Calculations on the manganese bismuth(10$\bar{1}$0) surface (space group P6$_{3}$/mmc) (14.9 Å slab) with LDA (remark: doubtful: it includes the strain energy of another functional's geometry) yield a surface energy of 0.97 J/m². With PET-OMat-S (machine-learned potential), we obtain for the CoNi(11$\bar{2}$0) surface (space group P$\bar{6}$m2) (7.3 Å slab) a surface energy of 2.52 J/m². With PBEsol, we obtain for the (10$\bar{1}$0) facet of lithium-intercalated graphite (LiC$_{6}$) (7.5 Å slab) (remark: doubtful: it includes the strain energy of another functional's geometry) a surface energy of 3.92 J/m². Calculations on the WMo$_{2}$C$_{3}$(11$\bar{2}$0) surface (space group P$\bar{6}$m2) (4.3 Å slab) with r2SCAN+SOC (remark: doubtful: it includes the strain energy of another functional's geometry) yield a surface energy of 3.82 J/m². Calculations on the TiVFe$_{2}$(110) surface (space group P4/mmm) (4.1 Å slab) with PBEsol yield a surface energy of 2.56 J/m². With PBEsol, we obtain for the ordered Mg$_{0.5}$Zn$_{0.5}$O(11$\bar{2}$0) surface (space group R$\bar{3}$m) (6.0 Å slab) a surface energy of 1.85 J/m². With PBE, we obtain for the orthorhombic magnesium silicon nitride(100) surface (space group Pna2$_{1}$) (10.6 Å slab) a surface energy of 1.86 J/m². With PBE, we obtain for the (100) surface of ZrSiS (space group P4/nmm) (8.8 Å film) (remark: doubtful: it includes the strain energy of another functional's geometry) a surface energy of 1.64 J/m². With PBE, we obtain for the (010) surface of TiMo4 (space group Fmmm) (9.0 Å film) a surface energy of 2.57 J/m². With PBEsol, we obtain for the monoclinic KO$_{3}$Cl(010) surface (8.4 Å slab) a surface energy of 0.19 J/m². Calculations on the (111) surface of Pt3Cd (space group Pm-3m) (11.5 Å film) with PET-OMat-S (machine-learned potential) yield a surface energy of 1.13 J/m². Calculations on the (10-10) surface of W2Ni3Si (space group P63/mmc) (8.2 Å film) with SevenNet-l3i5 (machine-learned potential) yield a surface energy of 3.20 J/m². With LDA, we obtain for the ordered Mg$_{0.75}$Zn$_{0.25}$O(11$\bar{2}$0) surface (space group R$\bar{3}$m) (4.5 Å slab) (remark: doubtful: it includes the strain energy of another functional's geometry) a surface energy of 2.47 J/m². With SevenNet-l3i5 (machine-learned potential), we obtain for the Sr$_{2}$ScVO$_{6}$(100) surface (space group I4/m) (11.1 Å slab) a surface energy of 0.81 J/m². Calculations on the (10-10) surface of 2H-LiNbS2 (space group P63/mmc) (11.5 Å film) with PBEsol yield a surface energy of 1.61 J/m². Calculations on the D022 VPd$_{3}$(100) surface (space group I4/mmm) (7.6 Å slab) with PBE+rVV10L (remark: doubtful: it includes the strain energy of another functional's geometry) yield a surface energy of 2.19 J/m². Calculations on the (100) surface of rutile SnO2 (space group P42/mnm) (4.8 Å film) with MACE-MPA-0 (machine-learned potential) yield a surface energy of 1.10 J/m². With PET-OMat-S (machine-learned potential), we obtain for the (110) surface of CoPtAl2 (space group P4/mmm) (6.4 Å film) a surface energy of 1.35 J/m². Calculations on the (0001) surface of Ti3Se4 (space group P63/m) (8.9 Å film) with PBE yield a surface energy of 0.76 J/m². Calculations on the ZrTa$_{3}$C$_{4}$(010) surface (space group P2$_{1}$/m) (6.4 Å slab) with r2SCAN yield a surface energy of 3.48 J/m². Calculations on the PaPt$_{3}$(0001) surface (space group P6$_{3}$/mmc) (10.1 Å slab) with MACE-MPA-0 (machine-learned potential) yield a surface energy of 1.27 J/m². Calculations on the BaNa$_{2}$S$_{2}$(11$\bar{2}$0) surface (space group P$\bar{3}$m1) (11.4 Å slab) with r2SCAN yield a surface energy of 0.58 J/m². With PBEsol, we obtain for the cubic ruthenium ditelluride(001) surface (12.8 Å slab) a surface energy of 1.05 J/m². With MACE-MPA-0 (machine-learned potential), we obtain for the scandium tantalate(001) surface (space group C2/m) (19.5 Å slab) a surface energy of 0.62 J/m².